Calculated properties

[r2SCAN on HSE06 geometries] wurtzite AlN (P63mc), Hf on Al's site next to Ti on Al's site, charge -1, spin 3/2, about C1 symmetry, nucleus: Al with 4 N at 1.80 to 1.91 Å, 3.2 Å from the atom with the most spin (remark: the ground state is unsure; the isotropic part lacks core polarization): isotropic ²⁷Al hyperfine coupling a = 17.9 MHz, axial ²⁷Al hyperfine coupling b (A∥ = a + 2b) = 1.06 MHz
[PBEsol on HSE06 geometries] corundum (aluminium oxide), Mo at an interstitial site (Mo_i), charge +2, spin 1, about S6 symmetry, nucleus: Al with 6 O at 1.79 to 2.13 Å, 2.3 Å from the atom with the most spin, mean of 2 alike (remark: the isotropic part lacks core polarization): isotropic ²⁷Al hyperfine coupling a = -19.1 MHz, axial ²⁷Al hyperfine coupling b (A∥ = a + 2b) = 0.56 MHz